DFT results

When Hg on Ga's site in wurtzite GaN [P63mc] (net spin 2 μB at charge +1 and 1 μB at charge 0) is calculated with hybrid DFT (HSE06) (remark: such barriers missed their lab check, and real ones can be far lower), the classical capture barrier from the configuration-coordinate curves (hole capture at charge 0) is 0.01 eV and the Marcus capture barrier (hole capture at charge 0) is 0.02 eV. When Pd at the Si position in beta-Si$_3$N$_4$ [No. 176] (net spin 1 μB at charge -3 and 0 μB at charge -4) is calculated with DFT (r2SCAN) (remark: an unsure charge correction; such barriers missed their lab check, and real ones can be far lower), the classical capture barrier from the configuration-coordinate curves (electron capture at charge -3) is 0.01 eV, the Marcus capture barrier (electron capture at charge -3) is 0.01 eV and the Marcus capture barrier (hole capture at charge -4) is 1.96 eV. We ran DFT (r2SCAN) on Ag at the Ga position in β-Ga$_2$O$_3$ (on the Ga site with 6 O neighbours at a mean 2.00 Å, net spin 2 μB at charge 0 and 1 μB at charge -1) (remark: the host also self-traps holes; from an extrapolated curve; such barriers missed their lab check, and real ones can be far lower) and found that its classical capture barrier from the configuration-coordinate curves (hole capture at charge -1) is 0.27 eV. We ran DFT (r2SCAN) on Cr at the Ga position in zinc-blende GaAs (net spin 3 μB at charge 0 and 4 μB at charge -1) (remark: from an extrapolated curve; such barriers missed their lab check, and real ones can be far lower) and found that its classical capture barrier from the configuration-coordinate curves (electron capture at charge 0) is 0.06 eV and its classical capture barrier from the configuration-coordinate curves (hole capture at charge -1) is 0.68 eV. When an oxygen–silicon divacancy in quartz (SiO$_2$) [No. 154] (net spin 1 μB at charge -1 and 0 μB at charge -2) is calculated with hybrid DFT (HSE06) (remark: it has rearranged away from the named sites; the carrier changes its orbital on the way; such barriers missed their lab check, and real ones can be far lower), the classical capture barrier from the configuration-coordinate curves (electron capture at charge -1) is 1.05 eV, the Marcus capture barrier (electron capture at charge -1) is 1.07 eV and the Marcus capture barrier (hole capture at charge -2) is 1.25 eV. When Tc at the Hf position in m-HfO$_2$ (net spin 0 μB at charge -3 and 1 μB at charge -4, in a metastable form at charge -3) is calculated with DFT (r2SCAN) (remark: one charge is never the lowest (negative U); a lower electronic state was found; the host also self-traps holes; from an extrapolated curve; such barriers missed their lab check, and real ones can be far lower), the classical capture barrier from the configuration-coordinate curves (hole capture at charge -4) is 1.83 eV. When Pd at the Si position in 4H-SiC (on the hexagonal site of Si, net spin 2 μB at charge 0 and 3 μB at charge -1) is calculated with hybrid DFT (HSE06) (remark: from an extrapolated curve; such barriers missed their lab check, and real ones can be far lower), the classical capture barrier from the configuration-coordinate curves (hole capture at charge -1) is 1.49 eV. When vanadium at the In position in c-In$_2$O$_3$ (on the In site with 6 O neighbours at a mean 2.19 Å, net spin 0 μB at charge +2 and 1 μB at charge +1) is calculated with DD-r²SCAN (remark: the host also self-traps holes; such barriers missed their lab check, and real ones can be far lower), the classical capture barrier from the configuration-coordinate curves (hole capture at charge +1) is 0.19 eV and the Marcus capture barrier (hole capture at charge +1) is 0.09 eV. When Al at the Si position in tetragonal HfSiO$_4$ [No. 141] (net spin 2 μB at charge +1 and 1 μB at charge 0) is calculated with hybrid DFT (HSE06) (remark: the same atoms are lower as another defect; from an extrapolated curve; such barriers missed their lab check, and real ones can be far lower), the classical capture barrier from the configuration-coordinate curves (hole capture at charge 0) is 0.16 eV and the Marcus capture barrier (hole capture at charge 0) is 0.15 eV. We ran DD-r²SCAN on a Si vacancy in zinc-blende Si$_{0.5}$Ge$_{0.5}$ (an ordered alloy, net spin 3 μB at charge -1 and 2 μB at charge -2) (remark: the spin is unsure; the carrier changes its orbital on the way; from an extrapolated curve; such barriers missed their lab check, and real ones can be far lower) and found that its classical capture barrier from the configuration-coordinate curves (electron capture at charge -1) is 0.02 eV and its classical capture barrier from the configuration-coordinate curves (hole capture at charge -2) is 0.70 eV. When interstitial O in alpha-Al2O3 [R-3c] (net spin 0 μB at charge 0 and 1 μB at charge -1) is calculated with HISS (remark: one charge is never the lowest (negative U); such barriers missed their lab check, and real ones can be far lower), the classical capture barrier from the configuration-coordinate curves (hole capture at charge -1) is 0.57 eV. When interstitial H next to interstitial O in InGaZnO4 [P2/m] (with its cations ordered, net spin 1 μB at charge +2 and 0 μB at charge +1, in a metastable form at charge +1) is calculated with HISS (remark: the pair isn't bound at some charges; one vibration describes it poorly; such barriers missed their lab check, and real ones can be far lower), the classical capture barrier from the configuration-coordinate curves (electron capture at charge +2) is 0.64 eV, the Marcus capture barrier (electron capture at charge +2) is 0.31 eV, the classical capture barrier from the configuration-coordinate curves (hole capture at charge +1) is 0.12 eV and the Marcus capture barrier (hole capture at charge +1) is 0.06 eV.